formula  space group  case  method  result
CdHg3Zn3Te7  R3m  +2.4% (0001) biaxial strain  Stillinger-Weber (force field)  energy relative to the unstrained cell 9.467 meV/atom; mean in-plane stress, positive in tension 1.974 GPa
K2PbCd2Te4  C2/m  +1% uniaxial strain along [100]  SevenNet-l3i5 (machine-learned potential)  energy relative to the unstrained cell 0.268 meV/atom; uniaxial stress, positive in tension 0.227 GPa
cobalt digermanide (CoGe2)  C2/m  +3% (001) biaxial strain  SevenNet-0 (machine-learned potential)  energy relative to the unstrained cell 7.467 meV/atom; mean in-plane stress, positive in tension 2.709 GPa
InAl7N2P6  Pmm2  -2.4% uniaxial strain parallel to [010]  r2SCAN-L  energy relative to the unstrained cell 5.801 meV/atom; uniaxial stress, positive in tension -3.994 GPa
B-ditantalum pentoxide  C2/c  +2.25% uniaxial strain parallel to [100]  GGA-PBEsol  energy relative to the unstrained cell 4.359 meV/atom; uniaxial stress, positive in tension 5.524 GPa
Zr4Ti2BSb2  Amm2  -1% (100) biaxial strain  SevenNet-l3i5 (machine-learned potential)  energy relative to the unstrained cell 1.370 meV/atom; mean in-plane stress, positive in tension -1.118 GPa
In5GaP4Sb2  Pmm2  -0.8% (010) biaxial strain  r²SCAN  energy relative to the unstrained cell 1.382 meV/atom; mean in-plane stress, positive in tension -0.982 GPa
In2Al5P5Sb2  R3m  under uniaxial strain of +3% in the [11-20] direction, other dimensions fixed  r²SCAN  energy relative to the unstrained cell 8.435 meV/atom; uniaxial stress, positive in tension 3.617 GPa